Calculations on the reaction O-H* + O-Al(OH)2* → (O)2Al(OH)* + H2O (condensation; following O-H* + AlMe3 → O-AlMe2* + CH4 and then O-AlMe2* + H2O → O-AlMe(OH)* + CH4 and then O-AlMe(OH)* + H2O → O-Al(OH)2* + CH4; the grafted Al is bonded to one O and one OH of the surface) on amorphous SiO2 with 4.1 OH per nm² (1.45 nm² cell) with transition-state theory on HSE06-D3(BJ)//r2SCAN+rVV10 with a ωB97M-V cluster correction (remark: not checked against measurements; one patch of a glass that a learned potential made; the products lie above the transition state) yield a log10 of the first-order rate constant for barrier crossing in 1/s at 100 °C of 4.1, a log10 of the first-order rate constant for barrier crossing in 1/s at 200 °C of 5.8, a log10 of the first-order rate constant for barrier crossing in 1/s at 300 °C of 7.0 and a log10 of the first-order rate constant for barrier crossing in 1/s at 400 °C of 7.8.